Calculated properties

With HSE06-D3//r2SCAN+rVV10, we obtain for CF2 adsorbed on chlorinated monoclinic HfO2(-111), with 2.3 terminal Cl and 6.9 bridging Cl per nm² (coverage 0.76 per nm², reacted: split into CFCl (with Cl from the surface, on Hf) and F (on Hf), 1 C-F bond opened) (remark: not checked against measurements; other products may be lower) a reactive adsorption energy from the gas (negative if exothermic) of -0.71 eV. With r2SCAN+rVV10, we obtain for 3-hexyne adsorbed on amorphous SiO2 with 4.1 Si-CH3 per nm² (coverage 0.69 per nm², reacted: C7H13 (with CH3 from the surface, on Si)) (remark: not checked against measurements; one small patch, and a learned potential made the glass; other products may be lower) a reactive adsorption energy from the gas (negative if exothermic) of -1.58 eV. With rev-vdW-DF2//r2SCAN+rVV10, we obtain for Zr(NMe2)4 adsorbed on Si(100)-(2×1), with one OH and one H on each dimer, and every OH on the same side of the row (coverage 0.85 per nm², reacted: ZrC8H25N4 (with H from the surface, on O)) (remark: not checked against measurements; other products may be lower) a reactive adsorption energy from the gas (negative if exothermic) of -2.60 eV. With ωB97M-V//r2SCAN+rVV10, we obtain for AlMe2(OiPr) adsorbed on bare rutile TiO2(110) (coverage 0.87 per nm², reacted: split into AlC4H10O (on O and Ti) and CH3 (on Ti), 1 Al-C bond opened) (remark: not checked against measurements; depends on the slab's thickness; counts from the monomer, though the vapour can be largely dimers; other products may be lower) a reactive adsorption energy from the gas (negative if exothermic) of -3.31 eV. Calculations on SiH4 on a (2×2)-O overlayer at hcp hollows on Ru(0001), θ_O = 1/4 ML (coverage 0.99 per nm², reacted: split into SiH2 (on Ru) and 2 × H (on Ru), 2 Si-H bonds opened) with r2SCAN+rVV10 (remark: not checked against measurements) yield a reactive adsorption energy from the gas (negative if exothermic) of -2.55 eV. With vdW-DF2, we obtain for WF6 adsorbed on bare RuAl(110) (coverage 1.00 per nm², reacted: split into WF4 (on Al and Ru) and 2 × F (on Al and Ru), 2 W-F bonds opened) (remark: the same calculation in r2SCAN+rVV10 missed its lab check; other products may be lower) a reactive adsorption energy from the gas (negative if exothermic) of -2.20 eV. Calculations on BCl3 adsorbed on bare W(110) (coverage 0.88 per nm², reacted: split into BCl (on W) and 2 × Cl (on W), 2 B-Cl bonds opened) with vdW-DF2 (remark: the same calculation in r2SCAN+rVV10 missed its lab check; other products may be lower) yield a reactive adsorption energy from the gas (negative if exothermic) of -3.18 eV. Calculations on atomic N adsorbed on AlN(0001) where three quarters of the top Al atoms bear NH2 and one quarter bear NH3 (coverage 1.00 per nm², reacted: N2H2 (with NH2 from the surface, on Al)) with HSE06-D3//r2SCAN+rVV10 (remark: not checked against measurements; the slab has an unscreened polarization field; other products may be lower) yield a reactive adsorption energy from the gas (negative if exothermic) of -2.50 eV. With rev-vdW-DF2//r2SCAN+rVV10, we obtain for NO on an initially clean (100) surface of Si0.5Ge0.5 with tilted (buckled) dimers in a p(2×2) arrangement (coverage 0.82 per nm², reacted: split into N (on Ge and Si) and O (on Ge and Si), 1 N-O bond opened) (remark: the same calculation in r2SCAN+rVV10 missed its lab check; one random arrangement of the alloy; other products may be lower) a reactive adsorption energy from the gas (negative if exothermic) of -3.98 eV. With vdW-DF2, we obtain for Ga(iPr)3 adsorbed on bare Cu(111) (coverage 0.67 per nm², reacted: split into GaC6H14 (on Cu) and C3H7 (on Cu), 1 Ga-C bond opened) (remark: the same calculation in r2SCAN+rVV10 missed its lab check; other products may be lower) a reactive adsorption energy from the gas (negative if exothermic) of -0.72 eV. Calculations on WF6 on pristine cubic (bixbyite) In2O3(111) (coverage 0.56 per nm², reacted: split into WF5 (on In and O) and F (on In), 1 W-F bond opened) with ωB97M-V//r2SCAN+rVV10 (remark: not checked against measurements; other products may be lower) yield a reactive adsorption energy from the gas (negative if exothermic) of -3.47 eV. With r2SCAN+rVV10, we obtain for BCl3 adsorbed on bare Rh(111) (coverage 1.01 per nm², reacted: split into BCl2 (on Rh) and Cl (on Rh), 1 B-Cl bond opened) (remark: this method missed its lab check; other products may be lower) a reactive adsorption energy from the gas (negative if exothermic) of -2.60 eV. With rev-vdW-DF2//r2SCAN+rVV10, we obtain for Zr(NMe2)4 adsorbed on Ge(100)-(2×1), with one Cl on each dimer atom (coverage 0.78 per nm², reacted: ZrC8H24N4Cl (with Cl from the surface, on Ge)) (remark: not checked against measurements; other products may be lower) a reactive adsorption energy from the gas (negative if exothermic) of -1.18 eV. Calculations on Zr(NMe2)4 adsorbed on amorphous Al2O3 with 7.2 OH per nm² (coverage 0.45 per nm², reacted: ZrC8H25N4 (with H from the surface, on O)) with ωB97M-V//r2SCAN+rVV10 (remark: not checked against measurements; one small patch, and a learned potential made the glass; the surface is metastable, as it has a lower form; other products may be lower) yield a reactive adsorption energy from the gas (negative if exothermic) of -2.88 eV. Calculations on HfCl4 on TiN(111) capped by 1 ML F in the N lattice sites of the next layer (coverage 1.08 per nm², reacted: split into HfFCl3 (with F from the surface, unbound) and Cl (on Ti), 1 Hf-Cl bond opened) with r2SCAN+rVV10 (remark: not checked against measurements; an idealized termination; other products may be lower) yield a reactive adsorption energy from the gas (negative if exothermic) of -0.75 eV. Calculations on SiH2Cl2 bound to hydroxylated monoclinic ZrO2(-111), areal density of bridging OH 4.5/nm² (coverage 0.75 per nm², reacted: split into SiH2 (on O) and 2 × Cl (on Zr), 2 Si-Cl bonds opened) with ωB97M-V//r2SCAN+rVV10 (remark: not checked against measurements; other products may be lower) yield a reactive adsorption energy from the gas (negative if exothermic) of -2.07 eV.